GGA-PBEsol gives Cr1 Cs1 Te2 (R$\bar{3}$m) a single-crystal elastic constant C33 of 65.21 GPa, a single-crystal elastic constant C44 of 22.90 GPa, a largest on-site spin moment of 3.165 μB, a VRH Poisson's ratio of 0.257, a v$_{L}$ (polycrystal) of 3.314 km s⁻¹ and a v$_{t}$ (polycrystal) of 1.895 km s⁻¹.
HSEsol predicts that a freestanding sheet of Mg1 Mn2 O8 (P$\bar{3}$m1) (thickness 1 layer) has an electron affinity of 6.35 eV.
GGA-PBEsol gives a (100) slab of Hf1 Mo1 Zr1 (approx. thickness 8 Å, Nb instead of the outermost Zr) an electron work function of 3.63 eV.
r²SCAN gives chromium at the tantalum position (CrTa) in alpha-ditantalum carbide (1 in every 18 substituted) an average DOS within approximately ±0.4 eV of the Fermi level of 0.308 states/eV per atom.
r²SCAN predicts that neutral magnesium on the lithium site (MgLi) (next to 4 Li and 4 Si) in Li2 Mg1 Si1 (F$\bar{4}$3m) (64-atom supercell, referenced to the pure elements) (remark: doubtful) has an energy of formation of 0.73 eV.
TM gives the (101) surface of YB4 (P4/mbm) (3.5 Å film) (remark: doubtful: it includes the strain energy of another functional's geometry) a γ$_{surf}$ of 2.60 J/m2.
GGA-PBEsol gives a (110) slab of Hf3 Pd5 (P4/mmm) (d$_{slab}$ = 4.8 Å) an electron work function of 4.21 eV.
HSE gives the (110) surface of CsLiSeO4 (F-43m) (11.5 Å film) a calculated lowest direct bandgap of 5.863 eV.
GGA-PBEsol predicts that arsenic at the indium position (AsIn) in L12 Ni$_{3}$In (1 in every 8 substituted) has a substitution energy of -0.69 eV.
HSE12 gives the (11-20) surface of Be6NiZn (R-3m) (5.5 Å film) a calculated band-gap energy of 0.00 eV.
OFR2 gives neutral interstitial nickel (Ni$_{i}$) in Al9 Cu4 Ni2 (P$\bar{3}$m1) (periodic cell with 45 atoms) an average DOS within approximately ±0.4 eV of the Fermi level of 0.233 states/eV per atom.
HSE predicts that ordered Sn$_{0.2}$Ge$_{0.8}$S$_{0.2}$Se$_{0.8}$ (R3m) has a V/N of 23.8 Å3/atom.
HSE predicts that antimony at the tin position (SbSn) (site 4 of 6) in ordered Sn$_{0.5}$Ge$_{0.25}$Si$_{0.25}$ (Pm) (1 in every 12 substituted) has an average DOS within approximately ±0.4 eV of the Fermi level of 0.146 states/eV per atom.
optB88-vdW predicts that the (100) surface of LaAu2GaSn (P4/nmm) (4.5 Å film) (remark: doubtful: it includes the strain energy of another functional's geometry) has a γ$_{surf}$ of 1.09 J/m2.
PET-OMat-S+D3(BJ) (machine-learned potential) gives tellurium at the arsenic position (TeAs) (site 1 of 3) in ordered In$_{0.4}$Ga$_{0.6}$As$_{0.6}$Sb$_{0.4}$ (Cm) (1 in every 9 substituted) a substitution energy of 0.06 eV.
r2SCAN+SOC predicts that the (100) surface of Au3In4Sn2 (I-4m2) (7.0 Å film) (remark: doubtful: it includes the strain energy of another functional's geometry) has a γ$_{surf}$ of 0.65 J/m2.
DFT-LDA predicts that In2Ga3P2Sb3 (Cm) (remark: doubtful: the k-points may have missed a band edge, or a crossing of bands) has a calculated E$_{LUMO}$ − E$_{HOMO}$ of 0.060 eV.
r²SCAN gives silicon at the boron position (SiB) (site 4 of 5) in B5 In2 N7 (Cm) (1 in every 15 substituted) (remark: doubtful) a substitution energy of 0.17 eV.
r2SCAN+rVV10 gives a (100) slab of Al2 La1 Pt1 Rh1 (P4/nmm) (d$_{slab}$ = 8.7 Å) a calculated band-gap energy of 0.00 eV.
r2SCAN+rVV10 gives neutral iron on the platinum site (FePt) in Fe4 Pt1 Rh1 (F$\bar{4}$3m) (24-atom supercell, referenced to the pure elements) (remark: doubtful: it includes the strain energy of another functional's geometry) an energy of formation of 1.02 eV.
HSE gives a (001) film of TbScGe (about 8 Å thick, with Y for the outermost Tb) an average DOS within approximately ±0.2 eV of the Fermi level of 1.060 states/eV per atom.
GGA-PBEsol gives Al2 Ge2 O8 Sr1 (P$\bar{3}$) a formation energy from the elements of -2.49 eV/atom.
r²SCAN gives silicon at the aluminum position (SiAl) (next to 2 Al and 6 Au) in Al3 Au7 La2 (P2/m) (1 in every 6 substituted) an average DOS within approximately ±0.4 eV of the Fermi level of 0.409 states/eV per atom.
DFT-LDA gives Ge1 Li3 (Immm) a V/N of 14.1 Å3/atom.